[scalar-relativistic r²SCAN] an isolated pair of neutral Na and Ta atoms, lowest electronic state found, spin-unrestricted: ⟨S²⟩ at 0.25 Å = 2.05, ⟨S²⟩ at 0.3 Å = 2.00, ⟨S²⟩ at 0.35 Å = 2.00, ⟨S²⟩ at 0.4 Å = 2.00, ⟨S²⟩ at 0.45 Å = 2.00, ⟨S²⟩ at 0.5 Å = 2.01
[DFT-r2SCAN] low-density a-InGaZnO4 (ρ = 5.24 g/cm³), Zn atom (with a share of the trapped electrons; neighbours O at 1.92, 1.95 and 2.41 Å; nearest metal Ga at 2.57 Å; 1.67 Å from the defect) at an O vacancy (charge 0; the missing O was bonded to 1 In, 2 Ga and 1 Zn; nearest metals Zn at 1.7 Å, Ga at 1.8 Å, Ga at 1.9 Å, In at 2.5 Å and Zn at 3.7 Å) (remark: such values missed their lab check; a learned potential made the glass): ⁶⁷Zn quadrupolar coupling constant C_Q = 37.2 MHz, asymmetry parameter η of the electric field gradient tensor = 0.24
[RPBE//rev-vdW-DF2] CO(ads) on O-precovered Mo(110) with an O areal density of 11.4 × 10^14 cm⁻², slab cell with a surface area of 1.75 nm² (remark: the same calculation in rev-vdW-DF2 missed its lab check on clean surfaces; the layer rearranges into a higher form than its reference, and a lower one may exist; the layer has a lower arrangement that the search missed; the clean surface's cell may differ in width): ΔE_ads relative to the clean surface (positive = weaker adsorption) = 0.96 eV
[a collision-limit estimate on ωB97M(2)//PBE0-D3(BJ) with Lindemann falloff] the gas-phase reaction CHF3 → CF3 + H (remark: not checked against measurements): log₁₀ k_ub (s⁻¹), upper bound at T = 300 °C and p(N2) = 100 Pa = -25.8
[r²SCAN on r²SCAN+rVV10 geometries] bare Ru(0001), reacted SiH2Cl2 (split into Cl2Si (on Ru) and 2 × H (on Ru)), coverage 0.99 per nm² (remark: other products may be lower): post-adsorption work function φ = 5.16 eV
[PBEsol ΔSCF on r²SCAN+rVV10 geometries] amorphous Al2O3 bearing 7.2 fluorine atoms per square nanometer, surface Al atom (bonded to 2 F and O, and to C of the adsorbate; level with the adsorbate-free surface's top heavy atom) beside reacted InMe3 (split into C2H6In (on F) and CH3 (on Al)), adsorption density 0.90 nm⁻² (remark: its lab check passed, but had no case like this; one small patch, and a learned potential made the glass; the surface is metastable, as it has a lower form; its calibration, in a metal, may not carry over; other products may be lower): Al 2p3/2 core ionization energy (relative to the vacuum level of the surface with no adsorbate, calibrated using one experimental peak) = 80.98 eV
[DFT (LDA)] HfO2 in the polar orthorhombic Pca2_1 structure with Mo replacing 12.5% of the cations and 6.25% of the cation sites left empty for charge compensation, zero stress, one Hf26Mo4O64 SQS supercell, coherent switching, oxygen moving across the cation planes, Pbcm pathway (remark: the same calculation in r2SCAN+rVV10 missed its lab check; real films switch at far lower fields): forward intrinsic coercive field (maximum-slope estimate from the switching path) = 25.2 MV/cm, backward intrinsic coercive field (maximum-slope estimate from the switching path) = 23.3 MV/cm
[rev-vdW-DF2//r²SCAN+rVV10] NH3 adsorbed on fluorinated hexagonal La2O3(0001), with 15.0 F per nm², molecular adsorption, coverage 0.83 nm⁻² (remark: not checked against measurements; one of several forms of this termination; the surface is metastable, as it has a lower form): ΔE_ads (negative means binding) = -0.85 eV